First-principles data

At the r2SCAN+rVV10 level, indium titanate (Pnma) shows an electron Fröhlich coupling constant α of 1.23, a Fröhlich polaron binding energy for electrons of 91.4 meV, a large-polaron mass m_pol (electrons) of 0.396 mₑ, a static dielectric constant used in the polaron calculation of 22.3 and a mean LO-phonon energy ELO of 73 meV.
According to DFT-r2SCAN, Al2TeO6 (P-31m) has an electron Fröhlich coupling constant α of 1.28, a Fröhlich polaron binding energy for electrons of 122.6 meV, a large-polaron mass m_pol (electrons) of 0.457 mₑ, a hole Fröhlich coupling constant α of 3.11, a large hole polaron binding energy of 311.2 meV and a high-frequency relative permittivity used in polaron modelling of 3.74.
At the DFT-r2SCAN level, vanadium pentoxide (P4/n) shows an electron Fröhlich coupling constant α of 2.75, a Fröhlich polaron binding energy for electrons of 224.6 meV, a large-polaron mass m_pol (electrons) of 3.799 mₑ, a hole Fröhlich coupling constant α of 4.39, a large hole polaron binding energy of 376.6 meV and an effective mass of the large hole polaron of 15.286 mₑ.
According to r2SCAN+U, β′-molybdenum trioxide has an electron Fröhlich coupling constant α of 2.48, a Fröhlich polaron binding energy for electrons of 169.9 meV, a large-polaron mass m_pol (electrons) of 1.380 mₑ, a high-frequency relative permittivity used in polaron modelling of 5.43 and a mean LO-phonon energy ELO of 68 meV.
According to r2SCAN+rVV10, RbSbO3 (R-3) has an electron Fröhlich coupling constant α of 2.06, a Fröhlich polaron binding energy for electrons of 109.7 meV, a large-polaron mass m_pol (electrons) of 0.637 mₑ, a static dielectric constant used in the polaron calculation of 7.1 and a mean LO-phonon energy ELO of 52 meV.